Within CCSD(T)//ωB97X-D3(BJ), the gas-phase ion-pair formation e⁻ + Mo(CO)(PMe3) → Mo(PMe3)⁻ (as loosely held pieces) + CO⁺ + e⁻ (remark: not checked against measurements; some of this molecule's thresholds have a large triples correction) is found to have a thermochemical threshold energy at 0 K of 15.14 eV.

Within ωB97M-V//ωB97X-D3(BJ), the gas-phase dissociative electron attachment e⁻ + Co(CO)2(NO)(NMe3) → Co(CO)2(NMe3) + NO⁻ (remark: not checked against measurements; spin-contaminated) is found to have a thermochemical threshold energy at 0 K of 1.72 eV.

Within ωB97M-V//ωB97X-D3(BJ), the gas-phase dissociative ionization e⁻ + LaCp2(SiH3) → LaCp2⁺ + SiH3 + 2 e⁻ (remark: not checked against measurements) is found to have a thermochemical threshold energy at 0 K of 7.22 eV.

Within r2SCAN-D4//ωB97X-D3(BJ), the gas-phase dissociative electron attachment e⁻ + AsH(NEtMe)2 → AsH(NEtMe)⁻ + NEtMe (remark: not checked against measurements) is found to have a thermochemical threshold energy at 0 K of 1.13 eV.

Within PBE0-D3(BJ)//ωB97X-D3(BJ), the gas-phase ionizing electron–TeCl(NiPr2) collision yielding TeCl + NiPr2⁺ + 2e (fragment ion rearranged) (remark: not checked against measurements) is found to have a thermochemical threshold energy at 0 K of 6.59 eV.

Within CCSD(T)//ωB97X-D3(BJ), the gas-phase dissociative electron attachment e⁻ + GaCl2(OiPr) → GaCl(OiPr) + Cl⁻ (remark: not checked against measurements) is found to have a thermochemical threshold energy at 0 K of 0.75 eV.

Within B2GP-PLYP-D3(BJ)//ωB97X-D3(BJ), the gas-phase ion-pair formation e⁻ + CoCp(C2Me2)(CO) → Co(C2Me2)(CO)⁺ + Cp⁻ + e⁻ (C2Me2: 2-butyne) (remark: not checked against measurements) is found to have a thermochemical threshold energy at 0 K of 8.33 eV.

Within CCSD(T)//ωB97X-D3(BJ), the gas-phase dissociative electron attachment e⁻ + Y(vinyl)3 → Y(vinyl)2⁻ + C2H3 (remark: not checked against measurements) is found to have a thermochemical threshold energy at 0 K of 2.64 eV.

Within CCSD(T)//ωB97X-D3(BJ), the gas-phase dissociative electron attachment e⁻ + BCl2(StBu) → BCl2 + StBu⁻ (remark: not checked against measurements) is found to have a thermochemical threshold energy at 0 K of 2.34 eV.

Within CCSD(T)//ωB97X-D3(BJ), the gas-phase ion-pair formation e⁻ + SbCl2(NHtBu) → SbCl2⁻ + NHtBu⁺ (rearranged) + e⁻ (remark: not checked against measurements; a ground state's spin is unsure) is found to have a thermochemical threshold energy at 0 K of 5.91 eV.

the gas-phase dissociative electron attachment e⁻ + MgCp(OtBu) → Mg(OtBu) + Cp⁻ was studied in r2SCAN-D4//ωB97X-D3(BJ) (remark: not checked against measurements), where its thermochemical threshold energy at 0 K equals 1.68 eV.

the gas-phase dissociative electron attachment e⁻ + SbMe2(NHtBu) → SbMe2 + NHtBu⁻ was studied in ωB97M-V//ωB97X-D3(BJ) (remark: not checked against measurements), where its thermochemical threshold energy at 0 K equals 1.81 eV.

Within CCSD(T)//ωB97X-D3(BJ), the gas-phase dissociative electron attachment e⁻ + MgCp(NHMe) → Mg(NHMe)⁻ + Cp (remark: not checked against measurements) is found to have a thermochemical threshold energy at 0 K of 2.53 eV.

Within B2GP-PLYP-D3(BJ)//ωB97X-D3(BJ), the gas-phase ion-pair formation e⁻ + CrCp(OH) → CrCp⁺ + OH⁻ + e⁻ (remark: not checked against measurements) is found to have a thermochemical threshold energy at 0 K of 8.99 eV.

Within CCSD(T)//ωB97X-D3(BJ), the gas-phase ion-pair formation e⁻ + GaMe(NHtBu) → Ga(NHtBu)⁺ + CH3⁻ + e⁻ (remark: not checked against measurements) is found to have a thermochemical threshold energy at 0 K of 8.83 eV.

the gas-phase dissociative electron attachment e⁻ + BCpMe2 → BMe2 + Cp⁻ was studied in B2GP-PLYP-D3(BJ)//ωB97X-D3(BJ) (remark: not checked against measurements), where its thermochemical threshold energy at 0 K equals 1.81 eV.

Within B2GP-PLYP-D3(BJ)//ωB97X-D3(BJ), the gas-phase dissociative electron attachment e⁻ + Mg(SiMe3)Cl → MgCl⁻ + SiMe3 (remark: not checked against measurements) is found to have a thermochemical threshold energy at 0 K of 0.90 eV.

the gas-phase dissociative electron attachment e⁻ + MgCl(NHtBu) → MgCl⁻ + NHtBu was studied in CCSD(T)//ωB97X-D3(BJ) (remark: not checked against measurements), where its thermochemical threshold energy at 0 K equals 1.81 eV.

Within B2GP-PLYP-D3(BJ)//ωB97X-D3(BJ), the gas-phase dissociative electron attachment e⁻ + Ti(NCO)(NMe2)3 → Ti(NCO)(NMe2)2⁻ + NMe2 (remark: not checked against measurements) is found to have a thermochemical threshold energy at 0 K of 3.10 eV.

the gas-phase dissociative ionization e⁻ + Mo(NtBu)Br → MoBr + NtBu⁺ (rearranged) + 2 e⁻ was studied in CCSD(T)//ωB97X-D3(BJ) (remark: not checked against measurements; some of this molecule's thresholds have a large triples correction), where its thermochemical threshold energy at 0 K equals 11.08 eV.

Within B2GP-PLYP-D3(BJ)//ωB97X-D3(BJ), the gas-phase dissociative electron attachment e⁻ + LaEt2(NH2) → LaEt2⁻ (rearranged) + NH2 (remark: not checked against measurements) is found to have a thermochemical threshold energy at 0 K of 3.46 eV.

the gas-phase ion-pair process e⁻ + La(OAc)3 → La(OAc)2⁺ + OAc⁻ + e⁻ was studied in B2GP-PLYP-D3(BJ)//ωB97X-D3(BJ) (remark: not checked against measurements), where its thermochemical threshold energy at 0 K equals 7.77 eV.

Within PBE0-D3(BJ)//ωB97X-D3(BJ), the gas-phase dissociative ionization e⁻ + PCl2(hmds) → PCl2⁺ + hmds + 2 e⁻ (hmds: bis(trimethylsilyl)amido) (remark: not checked against measurements) is found to have a thermochemical threshold energy at 0 K of 12.25 eV.

Within r2SCAN-D4//ωB97X-D3(BJ), electron attachment to an isolated MgCl(NiPr2) molecule with dissociation into neutral MgCl and the NiPr2⁻ anion (remark: not checked against measurements) is found to have a thermochemical threshold energy at 0 K of 2.16 eV.